Computed values

- ScGa6Al2 (space group P21/c): r²SCAN ħω_p 4.94 eV, rms Fermi velocity ⟨v_F²⟩^(1/2) 7.05 ×10⁵ m/s, interconnect figure of merit ρλ 15.3 ×10⁻¹⁶ Ω m², smallest principal plasma frequency 4.30 eV, highest plasma frequency ωp in any direction 5.34 eV, product of bulk resistivity and mean free path (ρ0λ) along the optimal axis 13.2 ×10⁻¹⁶ Ω m²
- ordered Sr2.5Ca0.5Sb2 (space group C2/m, No. 12): r2SCAN+rVV10 elastic constant C44 15.1 GPa, elastic constant C55 6.9 GPa, elastic constant C66 21.5 GPa, elastic constant C15 6.2 GPa, elastic constant C25 -1.8 GPa, elastic constant C35 0.6 GPa